At the rev-vdW-DF2//r2SCAN+rVV10 level, diamond(111), with one H on each top C atom, after replacing 1.1 H per nm² by Cl (0.88 nm² cell) (remark: r2SCAN+rVV10 missed its lab check on level shifts) shows a shift of the vacuum level from the unmodified surface (against the potential deep in the slab) of 0.42 eV.
According to HSE06 hybrid DFT, a Ge dangling bond (backed by two Si and one Ge) with added OH near the interface of SiO2 on relaxed Si0.5Ge0.5(001) (located in Si0.5Ge0.5, interface 1 at a distance of 0.9 Å) (remark: one site in one model; shallow levels aren't counted; a lower structure may be missing) has a stable charge across the gap of Si0.5Ge0.5 of 0.00 e.
At the r2SCAN molecular dynamics level, a recoiling Te atom in Sb2Te3 (tetradymite structure, bonded to 3 Sb, 140-atom cell at 0 K, at r2SCAN+rVV10's lattice, kicked about 3° off the line of one of its bonds, towards that neighbour, 3° from pointing at a bonded neighbour, 53° from the c axis, on a line that passes 0.2 Å from the Sb atom 3.0 Å ahead, one trajectory after a recoil of 35.7 eV) shows a distance of the struck atom from its site (at 882.19 fs) of 0.97 Å and a distance of the struck atom from its site (at 1324.69 fs) of 1.07 Å.
At the optB86b-vdW on r2SCAN geometries level, dissolved Al in ruthenium monosilicide in Pm-3m, cubic (rich limits from the elemental reference phases or the onset of spontaneous vacancy formation, neglecting secondary compound phases) (remark: the same calculation in r2SCAN missed its lab check) shows an equilibrium activation energy of diffusion by Si vacancies, from its most stable site (Ru-rich) of 2.40 eV and an equilibrium activation energy of diffusion by Si vacancies, from its most stable site (Si-rich) of 3.00 eV.
At the PBEsol on HSE06 geometries level, a B-on-C substitution paired with a B-on-C substitution in 3C-silicon carbide (3C polytype, charge -1, spin 1/2, about C2v symmetry, nucleus: Si with 4 C at 1.88 to 1.89 Å, 4.79 Å from the atom with the most spin, mean of 2 alike) shows a net spin on the atom (in its Voronoi cell) of 0.008 electrons.
At the rev-vdW-DF2 level, the reaction Ru(cod)(CO)3* → Ru(CO)3* + cod* on Ru(0001) precovered with 7.5 NH per nm² (1.59 nm² cell, cod: 1,5-cyclooctadiene) (remark: this method missed its lab check on clean surfaces' barriers; it may split as it lands; the layer has a lower arrangement that the search missed; only an estimate, as no saddle converged) shows an activation barrier from the adsorbed reactant of 2.25 eV.
At the r2SCAN meta-GGA level, an NbOI2-type monolayer of TaOBr2 (relaxed from a polar start) (remark: the same calculation in r2SCAN+rVV10 missed its lab check; it has no polar well) shows a polar displacement of the metals along the metal-oxygen chain axis of 0.000 Å.
At the PBEsol on HSE06 geometries level, interstitial Li paired with a Mn-on-Ga substitution in wurtzite gallium nitride (charge +1, spin 2, about C1 symmetry, nucleus: Mn with 4 N at 1.91 to 2.13 Å and 1 Li at 2.35 Å, part of the defect and with the most spin) shows a net spin on the atom (in its Voronoi cell) of 3.526 electrons.
At the DFT (PBEsol) level, monoclinic Hf0.5Zr0.5O2 of space group P21/c doped with Y at a 12.5% cation-site fraction and F at a 6.25% anion-site fraction (stress-free, Hf14Zr14Y4O60F4 SQS supercell, one configuration) (remark: not checked against measurements) shows a mean optical permittivity of 4.86.
According to PBE0-D3(BJ)/SMD//B3LYP-D4, the reaction of F⁻(aq) with the low-k SiOCH model cluster Si(CH3)F2-OSiH3 that breaks the Si–O bond (3 additional explicit water molecules, 1 M etchant, associative mechanism) (remark: this method missed its lab check) has a Gibbs energy of the reactant complex relative to the separated reactants (25 °C) of 32.8 kJ/mol, a Gibbs energy of the first transition state relative to the separated reactants (Si-F forms, 25 °C) of 37.8 kJ/mol, a Gibbs energy of the intermediate relative to the separated reactants (adduct, 25 °C) of 21.9 kJ/mol and a Gibbs energy of the product complex relative to the separated reactants (25 °C) of 29.8 kJ/mol.
According to HSE06 hybrid DFT, a Ca-on-Al substitution in corundum (alumina) (charge +2, spin 3/2, about C3 symmetry, nucleus: Al with 6 O at 1.80 to 2.04 Å, 2.0 Å from the atom with the most spin, mean of 3 alike) (remark: the ground state is unsure; the isotropic part lacks core polarization) has a principal ²⁷Al hyperfine value (smallest in size) of -4.83 MHz, a principal ²⁷Al hyperfine value (middle in size) of -5.05 MHz and a principal ²⁷Al hyperfine value (largest in size) of -5.59 MHz.
At the LAK on r2SCAN geometries level, an O atom (bonded to 2 In, 1 Ga and 1 Zn; 3.55 Å from the defect) at interstitial H (charge -1; as a hydroxyl; nearest metals Ga at 2.3 Å, Ga at 2.5 Å, Ga at 2.6 Å, Zn at 2.6 Å and In at 2.6 Å) in amorphous oxide with a metal composition of In:Ga:Zn = 2:1:2 (remark: such values missed their lab check; a learned potential made the glass; metals trap two of the electrons, and in HSE06 such forms are almost never as stable as charge +1; includes a lasting rearrangement of the glass) shows a quadrupole coupling C_Q of ¹⁷O of 1.76 MHz.
According to HISS, Ba on Hf's site next to F on O's site in monoclinic HfO2 in P21/c (on the O site with 3 Hf neighbours at a mean 2.08 Å, net spin 0 μB at charge +1 and 1 μB at charge 0) (remark: one charge is never the lowest (negative U)) has a mass-weighted displacement ΔQ between the charge states (+1/0) of 4.68 amu^½ Å and a largest displacement of an atom between the charge states (+1/0) of 0.46 Å.
According to r2SCAN meta-GGA, an O atom (bonded to 3 Ga at 1.83 to 2.07 Å) in a-Ga2O3 (defect-free, melt-quenched sample 7) (remark: such values missed their lab check; a learned potential made the glass) has a quadrupole coupling C_Q of ¹⁷O of 5.34 MHz and a field-gradient asymmetry η of 0.28.
According to HSE06 ΔSCF on r2SCAN+rVV10 geometries, a Hf atom (bonded to 4 F, and to 2 N of the surface) of intact adsorbed HfF4 on NH2-, OH- and NH-terminated amorphous Si2N2O (1.7, 3.4 and 3.4 per nm², respectively) (surface concentration Γ = 0.85 nm⁻²) (remark: its lab check passed, but had no case like this; one small patch, and a learned potential made the glass; the surface is metastable, as it has a lower form; its calibration, in a metal, may not carry over; less sure for a transition metal in a compound) has a core-level Hf 4f7/2 binding energy (from the vacuum level of the adsorbate-free surface, calibrated to one measured line) of 22.29 eV.
At the rev-vdW-DF2 level, single H atom on RhAl(110) (Al/Rh termination) with 4.0 preadsorbed Al(CH3) per nm² (A = 1.01 nm²) (remark: this method missed its lab check on clean surfaces) shows a formation energy (against H2(g)) of -0.40 eV and a change in adsorption energy from the clean surface (positive if weaker) of 0.09 eV.
According to HSE06 on r2SCAN geometries, an O atom (bonded to 3 In and 1 Ga at 1.96 to 2.37 Å) in amorphous oxide with a metal composition of In:Ga:Zn = 2:3:1 (defect-free, melt-quenched sample 3) (remark: such values missed their lab check; a learned potential made the glass) has a quadrupole coupling C_Q of ¹⁷O of 2.65 MHz.
According to r2SCAN on r2SCAN+rVV10 geometries, the reaction Si-O + HCl → Si-Cl + H-O of one molecule with one Si-O bond in a-SiO2 after densification (for one 1.65 Å Si–O bond selected for low product energy, attacked Si coordinated by 4 O, leaving O by 2 Si, Si–O–Si angle 123°) (remark: the same calculation in r2SCAN+rVV10 missed its lab check on reaction energies; the glass is a bond-switching model) has a reaction energy (from the free gas and the empty glass, negative if favourable) of 0.01 eV.
According to DD-r2SCAN, a Pd-on-Ga substitution in zinc-blende gallium arsenide in F-43m, cubic (total magnetic moment 2 μB for q = -1 and 1 μB for q = -2) (remark: the spin is unsure) has a transition level above valence band (-1/-2) of 1.13 eV and a transition level below conduction band (-1/-2) of 0.22 eV.
At the rev-vdW-DF2 level, substitutional Ag on a top-layer site of the ferromagnetic Ni(111) surface (remark: this method missed its lab check on pure metals) shows a substitution energy (Ag taken from solid Ag, Ni returned to ferromagnetic solid Ni) of 0.09 eV and a segregation energy (from the like site 4.0 Å deep, negative if this site is favored) of -1.08 eV.
According to r2SCAN+rVV10, a C atom (bonded to H, C and N; 2.3 Å above the adsorbate-free surface's top heavy atom) of intact adsorbed imidazole on (001)-oriented anatase TiO2 after surface hydroxylation (4.7 × 10¹⁴ terminal OH groups/cm²) (surface concentration Γ = 0.78 nm⁻²) (remark: the real surface's full reconstruction is left out) has a bond length C-H of 1.08 Å, a bond length C-C of 1.36 Å and a bond length C-N of 1.38 Å.
According to RPBE, Ag_5/CoSi2(111) (bare, Si-Co-Si-terminated) (best structure from the search, no reaction with the substrate) (remark: the same calculation in r2SCAN+rVV10 missed its lab check) has a binding energy per atom against isolated adatoms (positive if bound) of -0.30 eV, an energy to detach one atom as an isolated adatom of -0.30 eV, an energy per atom relative to the bulk metal of -0.06 eV, a binding energy per atom against free atoms (positive if bound) of 2.07 eV and an energy to split into adsorbed clusters of 3 and 2 atoms of -0.14 eV.
At the r2SCAN+rVV10 level, the etch step *GeBr + HBr(g) → *GeBr-Br + H (on 1 O) (HBr splitting its H-Br bond; once the site has reacted with 1 HBr) on clean rutile-type GeO2(110) (in-plane cell area of 1.07 nm²) (remark: other bonds change too; sensitive to the slab's thickness) shows a zero-point correction to the reaction energy (from the separated reactants to the product) of 0.17 eV.
According to r2SCAN meta-GGA, an O atom (bonded to 4 Ga; 3.81 Å from the defect) at an O vacancy holding one H (charge +1; as H on metal; the missing O was bonded to 3 Ga; nearest metals Ga at 1.9 Å, Ga at 2.0 Å, Ga at 2.1 Å, Ga at 3.0 Å and Ga at 3.5 Å) in amorphous Ga-Zn oxide (Ga:Zn = 5:1) (remark: not checked against measurements; a learned potential made the glass; without the cell's charged background, about 0.2 eV higher per unit of positive charge; with the core hole its sign may differ) has an initial-state O 1s binding-energy shift (relative to its element's mean in the defect-free film) of 0.69 eV and an initial-state O 1s binding-energy shift (relative to the same atom without the defect) of 0.25 eV.
According to r2SCAN+rVV10, the band of the torsion of OH bonded to Ge (one mode per cell) at the reacting site after the step O-H* + HfCl4 → O-HfCl3* + HCl on germanium (100)-(2×1) surface with one OH group and one hydrogen atom per dimer and the groups lined up on one side of the row (simulation cell of 1.3 nm²) (remark: not checked against measurements; the product may have lower forms) has an infrared intensity (per cell, field normal to the surface) of 0.2 km/mol.
At the rev-vdW-DF2 level, SiHI2* on acac-precovered NiSi(111) (mixed Ni–Si termination, 1.9 acac ligands/nm²) (1.54 nm² cell, acac: acetylacetonate) shows a net Bader charge on the adsorbate of -0.22 e, a work function change on adsorption of 0.28 eV and a highest harmonic wavenumber of the adsorbate of 2139 cm-1.
According to r2SCAN+rVV10, the etch step (*Si)2(*SiH)Si(NH2) + HCl(g) → (*Si)2(*SiH)SiCl + NH3(g) (HCl replacing NH2) on (100) face of silicon in the 2×1 reconstruction, with each dimer passivated by one NH2 and one H and NH2 confined to one side of the row (in-plane cell area of 1.18 nm²) has a zero-point correction to the reaction energy (from the separated reactants to the separated products) of 0.08 eV.
At the LAK + Landauer transport level, the Σ3 (110)/(114) asymmetric tilt boundary in rocksalt HfN with tilt axis [1-10] (remark: the same calculation in r2SCAN missed its lab check on pure metals' clean boundaries; may include another fault beside the boundary; a lower structure may exist) shows a specific resistance of 1.91 fΩ m², a mean electron reflection probability (incident from the (110) grain) of 68.8 %, a mean electron reflection probability (incident from the (114) grain) of 67.6 % and a Landauer conductance per area of 0.3578 ×10¹⁵ S/m².
At the ωB97X-D3(BJ) level, the gas-phase oxidative addition Ru(dmbd)(CO)2 + CH3OH → RuH(CH3O)(dmbd)(CO)2 (dmbd: 2,3-dimethylbutadiene) (remark: a species has a lower, rearranged form) shows a O-H distance (broken bond, in the product) of 2.55 Å, a O-H Mayer bond order (broken bond, in the product) of 0.00, a Ru-O Mayer bond order (new bond in the product) of 0.59 and a Ru-H Mayer bond order (new bond in the product) of 0.89.
According to r2SCAN meta-GGA, N on O's site near the interface of amorphous HfO2 on amorphous In3GaZn2O8 (0.5 Å into the amorphous HfO2 from interface 1, at a site bonded to 2 Hf + 1 In + 1 Zn) (remark: one site in one model; shallow levels aren't counted; includes a wider rearrangement of the stack; a more oxidized form may be more stable) has a stable charge with the Fermi level at the VBM of amorphous In3GaZn2O8 of 5 e and a stable charge with the Fermi level at the CBM of amorphous In3GaZn2O8 of -1 e.
At the HSE06 on r2SCAN geometries level, an O vacancy with one H 2.4 Å away (charge 0; as H on metal; the missing O was bonded to 3 In and 1 Ga; the metals nearest to the vacant site are Ga at 1.6 Å, In at 2.3 Å, In at 2.5 Å, In at 3.6 Å and Ga at 3.8 Å) in amorphous In-Ga-Zn oxide (In:Ga:Zn = 3:1:1) (remark: not checked against measurements; a learned potential made the glass; it may ionize in a larger cell; this form is never the stable one in HSE06) shows a standard deviation of the whole ESR pattern from In, Ga and H hyperfine splittings of 148.6 mT, a standard deviation of the whole ESR pattern from In, Ga and H hyperfine splittings (without the nucleus that adds most) of 29.5 mT and a participation ratio of the spin (as a share of a cell of about 170 atoms) of 0.026.
At the RPBE//r2SCAN+rVV10 level, the etch step *InF4 + HCl(g) → *InF4-Cl + H (on 1 F) (HCl splitting its H-Cl bond) on fluorinated bixbyite In2O3(111), with 10.1 F per nm² (1.78 nm² cell) (remark: not checked against measurements; a barrierless path may exist; other bonds change too; the product isn't quite the equation's; the surface has many forms, and lower ones may exist) shows a reverse barrier of 0.32 eV.